Simulation summary

compound & case & theory & remark & smallest bonded Ru–Al distance [Å] & maximum Ru–Al bond length [Å] & length of the shortest ruthenium–ruthenium bond [Å] & maximum bond distance r$_{max}$(Ru–Ru) [Å] & interatomic distance of the Ru-N bond (substrate to adsorbate) [Å] & interatomic distance of the Ru-Sn bond (substrate to adsorbate) [Å] \\
\hline
bare RuAl(110) & surface Ru atom (bonded to 6 Al and 4 Ru, and to N and Sn of the adsorbate; 0.2 Å above the adsorbate-free surface's top heavy atom; one of 2 alike) beside intact adsorbed Sn(NMe2)4, coverage 1.00 per nm² & r²SCAN+rVV10 & partly dissociated, with a bond stretched by over 18%; at best metastable, as a reacted form is lower & 2.60 & 2.81 & 2.89 & 3.17 & 2.14 & 2.93 \\